Simulation summary

transition-state theory on HSE06-D3(BJ)//r²SCAN+rVV10 run on otherwise clean Si(001)-2×1, reaction SiH2Cl* → SiH2* + Cl* (decomposition of an adsorbed fragment; the group's Cl moves to a surface Si atom that is two bonds from its site, and its Si atom bonds to a surface Si atom that is bonded to its site) at neighbouring atoms of two dimers in one row (Si-SiH2Cl and Si-Cl), 2.36 nm² cell (remark: r2SCAN+rVV10 missed its lab check on barriers; a spin crossing wasn't calculated; its electronic state is in doubt) finished: log10 of the rate constant in s⁻¹ at 400 °C = 7.8, log10 of the rate constant in s⁻¹ at 600 °C = 8.8, log10 of the rate constant in s⁻¹ at 800 °C = 9.4, log10 of the rate constant in s⁻¹ at 1000 °C = 9.8
transition-state theory on rev-vdW-DF2//r²SCAN+rVV10 run on α-cristobalite SiO₂(101) surface with a single-silanol density of 4.9 nm⁻², reaction O-Zr(C5H5)(NMe2)2* + O3 → O-Zr(NMe2)2(C5H5O3)* (oxidant's insertion; following O-H* + ZrCp(NMe2)3 → O-Zr(C5H5)(NMe2)2* + HNMe2; the grafted Zr is bonded to one O of the surface), 1.63 nm² supercell (remark: not checked against measurements; an electron probably moves on adsorption; one determinant describes ozone poorly; the surface has already gained unpaired spins) finished: log10 of the surface reaction rate constant in s⁻¹, starting from the adsorbed state, at 100 °C = 5.0, log10 of the surface reaction rate constant in s⁻¹, starting from the adsorbed state, at 200 °C = 6.4, log10 of the surface reaction rate constant in s⁻¹, starting from the adsorbed state, at 300 °C = 7.3, log10 of the surface reaction rate constant in s⁻¹, starting from the adsorbed state, at 400 °C = 7.9
transition-state theory on r²SCAN+rVV10 run on otherwise hydrogen-covered silicon (001)-(2×1) surface, reaction C2H2(g) → C2H2* (addition to dangling bonds; one C atom bonds to each site) at the two atoms of one dimer (bare Ge and bare Ge), 2.36 nm² supercell (remark: this method missed its lab check on barriers) finished: log10 of the surface reaction rate constant in s⁻¹, starting from the adsorbed state, at 800 °C = 11.1, log10 of the surface reaction rate constant in s⁻¹, starting from the adsorbed state, at 1000 °C = 11.2